DD-r²SCAN predicts that an O vacancy (V(O)) in hafnon (hafnium orthosilicate) (most stable geometry for each charge state) (remark: not checked against measurements) has a (0/+2) CTL above the VBM of 4.08 eV, a pressure coefficient of ε(+2/0) − EV of -17 meV/GPa and a pressure derivative of the (+2/0) level depth below the conduction-band minimum of 41 meV/GPa.